diamond cubic Si, gold interstitial (Au(i)), charge 0, spin 1/2, about Td symmetry, nucleus: Si with 4 Si at 2.34 to 2.35 Å, 4.83 Å from the atom with the most spin, mean of 4 alike by DD-PBE0 on HSE06 geometries (remark: this charge is never the stable one; probably depends on the cell's size) => integrated spin magnetization in the atom's Voronoi volume 0.036 electrons